Q: What does rev-vdW-DF2 give for Ir(C2H4)2 adsorbed on Ir(111) (remark: this method missed its lab check)?
A: The formation energy referenced to solid Ir and gas-phase CH₄ and H₂ is 3.33 eV.